FeCo5Ga4 in R-3m, double counting: fixed, bands: r2scan, kelvin: 600 / r2SCAN+DMFT at 600 K with a fixed double counting (remark: sensitive to the assumed scattering) / DMFT power factor in the paramagnetic state at 600 K 5.3 μW/(cm K²)
Heusler Ni2MnSb in Fm-3m, j: 1.2, double counting: fixed, bands: r2scan, kelvin: 600 / r2SCAN+DMFT at 600 K with J = 1.2 eV and a fixed double counting (remark: sensitive to the assumed scattering) / DMFT power factor in the paramagnetic state at 600 K 3.6 μW/(cm K²)
ZrAl3-type MnPd3 / r2SCAN+DMFT at 600 K with a fixed double counting (remark: with mostly assumed scattering) / DMFT power factor in the paramagnetic state at 600 K 0.8 μW/(cm K²) / κ_e(600 K) from paramagnetic DMFT 22.6 W/(m K)
MnCo6Al5 in Cmmm / r2SCAN+DMFT at 600 K with a fixed double counting (remark: sensitive to the assumed scattering) / DMFT power factor in the paramagnetic state at 600 K 1.3 μW/(cm K²)